At the PBEsol level, Ce substituting for La (16-fold site) in La3Ir7Pt2 (C2/m) (1 in 9) shows a mean density of states in a window of roughly ±0.4 eV centred on EF of 0.832 states/eV per atom.

According to HSE06, Co2Al3Ga (Pn-3m) has a mean density of states in a window of roughly ±0.4 eV centred on EF of 0.449 states/eV per atom.

At the EV93 level, rhombohedral CdZn6Te7 (#160) shows a theoretical max. energy gap near EF of 1.474 eV and a theoretical energy gap between occupied and unoccupied states of 1.474 eV.

At the r2SCAN+D3(BJ) level, the P(S) defect in monoclinic Cd3SSe2 (#9) (1 in every 6 substituted) (remark: doubtful: it includes the strain energy of another functional's geometry) shows a substitutional energy of 2.7 eV.

According to PBEsol, the (010) surface of orthorhombic ordered Sn0.5Si0.5O2 (#65) (slab thickness = 9.7 Å) has a specific surface energy of 1.3 J/m2.

At the HISS level, the (110) surface of orthorhombic SrWO4 (#36) (slab thickness = 11.2 Å) (remark: doubtful: the cells may differ in a second way, such as a distortion that only some of them made, so their differences needn't come from the stated change) shows a theoretical smallest direct gap of 5.457 eV.

At the r2SCAN level, the neutral V(H) defect in trigonal K2NaRhH6 (#164) (30 atoms/cell) shows an average nearest-neighbor outward relaxation at the defect site of 0.014 Å and a largest displacement of a host atom of 0.068 Å.

At the PBEsol level, a neutral Nb vacancy in TaNbW6 (Cmmm) (32-atom cell) shows a mean density of states in a window of roughly ±0.4 eV centred on EF of 0.528 states/eV per atom.

According to MACE-MPA-0 (machine-learned potential), the (10-10) surface of hexagonal Ni5Al (#189) (slab thickness = 11.2 Å) has a specific surface energy of 2.9 J/m2.

At the PBEsol level, the neutral V(Al) defect in hexagonal HfPtAl (#190) (36 atoms/cell) shows a mean density of states in a window of roughly ±0.4 eV centred on EF of 0.483 states/eV per atom.

At the r2SCAN level, Ga8Al2N4As3P3 (Pm) shows an average volume per atom of 17 Å^3/atom.

At the PET-OMAD-S (machine-learned potential) level, the Pt(Au) defect in orthorhombic Ba2AuSn3 (#69) (1 in every 4 substituted) shows a substitutional energy of -0.3 eV.

According to LDA, rhombohedral RbWCl6 (#166) (remark: doubtful: the cells may be in different spin or electronic states, so their differences needn't come from the stated change) has a mean density of states in a window of roughly ±0.4 eV centred on EF of 0.874 states/eV per atom.

At the r2SCAN+SOC level, the (100) surface of orthorhombic CaPdBi (#62) (slab thickness = 11.1 Å) (remark: doubtful: it includes the strain energy of another functional's geometry) shows a specific surface energy of 0.8 J/m2.

At the HSE06 level, Tl substituting for In (5-fold site) in CaAu2In2 (P-1) (1 in 12) shows a mean density of states in a window of roughly ±0.4 eV centred on EF of 0.250 states/eV per atom.

According to HSE06, the (010) surface of triclinic InGaB2As4 (#1) (slab thickness = 7.4 Å) has a mean NN distance of 2.180 Å, a separation of the film's two opposite outermost atomic planes of 6.269 Å and a shortest interatomic distance of 2.010 Å.